Compound	Space group	Case	Method	Remark	Energy of formation [eV]
trigonal indium antimonide	P3m1	neutral In on the Sb site, 36-atom cell, In-rich	PBE+D3(BJ)	doubtful: it includes the strain energy of another functional's geometry	1.25